{"compound": "aqueous [WO(H3SiO4)(OH)2(H2O)2] complex", "system": "distorted octahedral, doublet, ligand bound by 1 O, protonated at O ×3; ligand, in any protonation state: silicate", "method": "ωB97M-V/SMD//B3LYP-D4 with no outer waters", "W–O(ligand) WBI": 0.57, "WBI for the terminal W–oxo bond": 1.76, "lowest Wiberg index between tungsten and a hydroxo ligand": 0.72, "largest W–hydroxide Wiberg bond order": 0.77, "smallest W–O(water) Wiberg bond index (WBI)": 0.18, "maximum W–OH₂ Wiberg bond index": 0.34}